Simulation summary

Compound  System  Method  Remark  Result
interstitially incorporated O2 molecule in amorphous InGaZnO4 prepared by melt quenching at 270 K/ps  site by a void, relaxed structure for q = 0: triplet O2, zero metal coordination on each O  HSE06 (relaxed in HSE06)  a learned potential made the glass; not checked against measurements, and a related check on crystals missed; one site in one model; includes a lasting rearrangement of the glass  effective correlation energy U_eff -0.19 eV
hydroxylated α-cristobalite SiO2(101) with 4.9 single silanols per nm²  reaction O-Mo(NtBu)2(NMe2)* + H → O-Mo(NtBu)2* + HNMe2 (ligand's removal by a hydrogen atom; following O-H* + Mo(NtBu)2(NMe2)2 → O-Mo(NtBu)2(NMe2)* + HNMe2; the grafted Mo is bonded to one O of the surface), 1.63 nm² supercell  r2SCAN+rVV10  not checked against measurements  E_TS relative to separated reactants -0.68 eV; E_a,rev (from adsorbed products) 1.44 eV; E_a,overall incl. desorption (largest energy increase from any state to a later one) 1.45 eV